compound & space group & theory & number of 2p electrons per oxygen atom in filled states & O 2p-band center vs. VBM (occupied states) [eV] \\
\hline
YNaGeO4 & No. 62 & r²SCAN & 5.0 & -1.61 \\